Formula  Space group  Method  Result
Y6RhSb2 (yttrium rhodium antimonide)  P-62m, No. 189  r2SCAN+rVV10  4d orbital population per Y atom (occupied states) 2.1; normalized first moment of the occupied Y 4d projected density of states about EF -1.88 eV; 4d orbital population per Rh atom (occupied states) 8.3; normalized first moment of the occupied Rh 4d projected density of states about EF -2.61 eV; 5s orbital population per Sb atom (occupied states) 1.5; normalized first moment of the occupied Sb 5s projected density of states about EF -9.91 eV
Y2CuAu3 intermetallic  P4mm, No. 99  r2SCAN  4d orbital population per Y atom (occupied states) 2.3; normalized first moment of the occupied Y 4d projected density of states about EF -2.85 eV; 3d orbital population per Cu atom (occupied states) 9.8; normalized first moment of the occupied Cu 3d projected density of states about EF -2.84 eV; 5d orbital population per Au atom (occupied states) 9.6; normalized first moment of the occupied Au 5d projected density of states about EF -4.94 eV
RhSbS4  C2/m  r2SCAN+rVV10  4d orbital population per Rh atom (occupied states) 7.8; barycentre of the filled part of the Rh 4d band referenced to the valence band edge Ev -2.48 eV; 5s orbital population per Sb atom (occupied states) 1.5; barycentre of the filled part of the Sb 5s band referenced to the valence band edge Ev -10.02 eV; 5p orbital population per Sb atom (occupied states) 2.4; 3p orbital population per S atom (occupied states) 4.4
Ca3TeO4Br2  Amm2, No. 38  r2SCAN  5s orbital population per Te atom (occupied states) 1.3; barycentre of the filled part of the Te 5s band referenced to the valence band edge Ev -7.97 eV; 5p orbital population per Te atom (occupied states) 1.9; barycentre of the filled part of the Te 5p band referenced to the valence band edge Ev -3.89 eV; 4p orbital population per Br atom (occupied states) 5.7; barycentre of the filled part of the Br 4p band referenced to the valence band edge Ev -1.83 eV